DFT results

According to harmonic transition-state theory on rev-vdW-DF2, the reaction Ir(MeCp)(cod)* + O* → Ir(cod)* + cyclo[C(CH3)CH(O)CHCHCH]* on Ir(100) (cod: 1,5-cyclooctadiene) (remark: this method missed its lab check on barriers; the path may rise further; only an estimate, as no saddle converged) has a log10 of the site-normalized forward rate constant in s⁻¹ at unit coverages, 200 °C of 13.0, a log10 of the site-normalized forward rate constant in s⁻¹ at unit coverages, 300 °C of 13.0, a log10 of the site-normalized forward rate constant in s⁻¹ at unit coverages, 400 °C of 12.9 and a log10(k_rev/s⁻¹) at 300 °C, per site at unit coverages of -14.5.